First-principles data

titanium disilicide (TiSi₂) in Fddd, carbon trapped by the silicon vacancy, C with 3 Si and 1 Ti neighbors, incl. Si vacancy formation, μ_C from CH₄ with H₂ as product, μ_Si from pure Si by PBEsol on rescaled r²SCAN geometries (remark: not checked against measurements) -> solution energy without ZPE correction 4.70 eV, ZPE-corrected solution energy (ZPE from r2SCAN) 4.13 eV
the gas-phase protolysis MoF5 + HCl → MoClF4 + HF by transition-state theory with Eckart tunneling on ωB97M-V//ωB97X-D3(BJ) (remark: this method missed its lab check on rates) -> log10 of the reaction efficiency k/k_coll at 100 °C in the high-pressure limit -5.1, log10 of the reaction efficiency k/k_coll at 200 °C in the high-pressure limit -4.9, log10 of the reaction efficiency k/k_coll at 300 °C in the high-pressure limit -4.8, log10 of the reaction efficiency k/k_coll at 400 °C in the high-pressure limit -4.6
SiH₂Cl₂ adsorbed on fluorinated bixbyite In₂O₃(111) with 3.4 bridging F per nm², molecularly adsorbed at 0.56 per nm² by r²SCAN+rVV10 (remark: partly dissociated, with a bond stretched by over 18%; at best metastable, as a reacted form is lower in r2SCAN+rVV10; a bond of the surface opens) -> closest bonding distance of adsorbate Cl to surface In 2.56 Å, closest bonding distance of adsorbate Si to surface F 1.62 Å, maximum change in Si–Cl bond length upon adsorption 0.444 Å, maximum change in Si–H bond length upon adsorption -0.012 Å
InGaZnO₄ (amorphous, quench rate = 270 K/ps), Ga atom (bonded to 4 O; 2.33 Å from the defect) at interstitial H (charge +1; as a hydroxyl; nearest metals Ga at 2.3 Å, Zn at 2.5 Å, Zn at 2.7 Å, In at 2.8 Å and In at 3.5 Å) by HSE06 on r²SCAN geometries (remark: such values missed their lab check; a learned potential made the glass; includes a lasting rearrangement of the glass) -> C_Q(⁷¹Ga) 6.7 MHz
aqueous cleavage of the Si-Si bond of SiH3-SiH3 (a cluster model of silicon) by water (helped by F⁻), with 3 extra water molecules treated explicitly, 1 mol L⁻¹ etchant, direct pathway involving no adduct by DLPNO-CCSD(T)/CBS//B3LYP-D4 plus ωB97M-V/SMD solvation (remark: this method missed its lab check; no saddle was found, so a constrained structure stands in for it) -> Gibbs energy of activation Δ‡G at 25 °C for step 1 (silicon–oxygen bond formation, silicon–silicon bond cleavage and hydrogen transfer) referenced to the separated reactants 109.4 kJ mol⁻¹
CoCl₂(10-14), reaction Co(HCOO)* + Cl* + HCOOH(g) → Co(HCOO)2* + HCl(g) at a top Co atom (originally bonded to 5 Cl), surface area of 1.49 nm² per cell by r²SCAN+rVV10 (remark: not checked against measurements) -> energy of reaction for ligand uptake 0.32 eV
H atom adsorbed on the surface of a freestanding 1T-SnS₂ monolayer by r²SCAN+rVV10 (remark: not checked against measurements) -> zero-charge defect formation energy, H₂ gas reservoir 0.88 eV
In at the Σ17 (410) symmetric tilt grain boundary ([001] tilt axis) in fcc Cu, solute replacing Cu at 2.7 Å from the GB plane, coverage of 1 atom per 0.79 nm² by r2SCAN (remark: this method missed its lab check) -> segregation energy relative to a substitutional site in bulk Cu (negative = favorable segregation) -0.18 eV
bare beta-Si₃N₄(0001), reaction Hf(NMe2)3* → Hf(NMe2)2* + NMe2* (further dissociation; following Hf(NMe2)4 → Hf(NMe2)3* + NMe2*; the grafted Hf is bonded to one N of the surface), A = 1.50 nm² per surface cell by r²SCAN+rVV10 (remark: not checked against measurements; other bonds change too; the initial surface has a lower form) -> ΔE_rxn 0.92 eV
FSG dielectric (SiOF) with [F] = 7 at.% (Si₃₆F₈O₆₈), reaction Si-O + NH3 → Si-NH2 + H-O of one molecule with one Si-O bond, single typical site, bond length 1.62 Å, target Si coordination: 4 O, leaving O coordination: 2 Si, bond angle at O: 142°, evaluated for the reaction product by r²SCAN+rVV10 (remark: the glass is a bond-switching model) -> Si···O separation of the attacked centre and the leaving atom 3.31 Å, r(Si_attacked–N_molecule) 1.71 Å, distance between the N of the molecule and the transferred H 1.67 Å, distance between the leaving-group oxygen and the transferring hydrogen 0.99 Å
OH-terminated amorphous SiO₂ (4.1 OH nm⁻²), reaction [C11H19O2]* + Ru(tmm)(CO)3 → [C11H19O2]Ru(tmm)(CO)2* + CO (Ru(tmm)(CO)3 = tricarbonyl(trimethylenemethane)ruthenium) at a full inhibitor layer of 2,2,6,6-tetramethyl-3,5-heptanedione (enol) (bound by Hthd + OH* → C11H19O2* + H2O; 1.4 per nm²), less one molecule per cell,, cell footprint 1.45 nm², gas pressure set to 10 Pa by transition-state theory on ωB97M-V//r²SCAN+rVV10 (remark: not checked against measurements; from a constrained structure, not a true saddle; one patch of a glass that a learned potential made; the slab has a lower form; with estimated vibrations) -> lg(k/s⁻¹) for the reaction starting from the adsorbed state, 250 °C -28.3
dissociation of MoO₂(NH₂)Cl* into MoO₂Cl* and NH₂* on Mo/N-terminated β-Mo₂N(001) by harmonic transition-state theory on optB88-vdW//rev-vdW-DF2 (remark: the same calculation in rev-vdW-DF2 missed its lab check on barriers) -> log10 of the forward rate coefficient in s⁻¹ at 200 °C 3.9, log10 of the forward rate coefficient in s⁻¹ at 300 °C 5.5, log10 of the forward rate coefficient in s⁻¹ at 400 °C 6.7, log10 of the reverse rate constant in s⁻¹ at 300 °C, per site at unit coverages 11.8
AlIr in Pm-3m, suspended (110)-oriented film, 1.06 nm in thickness,, d = 5 ML, current parallel to [1-10], T = 300 K by r2SCAN (remark: not checked against measurements) -> ballistic electrical conductance per unit width with a rigid -0.2 eV shift of the Fermi level 7.21 G₀/nm, ballistic electrical conductance per unit width with a rigid -0.1 eV shift of the Fermi level 7.12 G₀/nm, ballistic electrical conductance per unit width with a rigid +0.1 eV shift of the Fermi level 6.90 G₀/nm, ballistic electrical conductance per unit width with a rigid +0.2 eV shift of the Fermi level 6.18 G₀/nm
a-In–Ga–Zn–O with cation ratio In:Ga:Zn = 3:2:1, H atom (neighbours In at 2.02 Å (which has 5 O), In at 2.16 Å (5 O), In at 2.32 Å (4 O); nearest O at 2.53 and 2.81 Å) at an O vacancy holding one H (charge 0; as H on metal; the missing O was bonded to 3 In; nearest metals In at 2.0 Å, In at 2.3 Å, In at 2.5 Å, In at 3.0 Å and In at 3.5 Å) by HSE06 on r²SCAN geometries (remark: a learned potential made the glass; it may ionize in a larger cell; this form is never the stable one in HSE06) -> integrated s spin density within the atom's PAW sphere 0.022 electrons
the gas-phase reaction Ge(NMe2)4 + H2S → Ge(NMe2)3(SH) + HNMe2 by transition-state theory on CCSD(T)//PBE0-D3(BJ) (remark: not checked against measurements; the barrier from the reactants' complex may be much higher) -> log10 of the rate per molecule in s⁻¹ at a co-reactant partial pressure of 100 Pa and 200 °C -5.6, log10 of the rate per molecule in s⁻¹ at a co-reactant partial pressure of 100 Pa and 300 °C -4.2, log10 of the rate per molecule in s⁻¹ at a co-reactant partial pressure of 100 Pa and 400 °C -3.3
an isolated pair of neutral S and Pd atoms, lowest electronic state found, head-on collision, by centre-of-mass energy by scalar-relativistic ωB97M-V (remark: not checked against measurements) -> distance of closest approach r_0 at E = 1 eV 1.676 Å, distance of closest approach r_0 at E = 3 eV 1.601 Å, distance of closest approach r_0 at E = 10 eV 1.447 Å, distance of closest approach r_0 at E = 30 eV 1.247 Å, distance of closest approach r_0 at E = 100 eV 1.004 Å, distance of closest approach r_0 at E = 300 eV 0.790 Å